{"compound": "BiSbSeTe2", "system": "sheet", "method": "PBEsol", "remark": "doubtful", "E_vac − E_CBM [eV]": 4.26}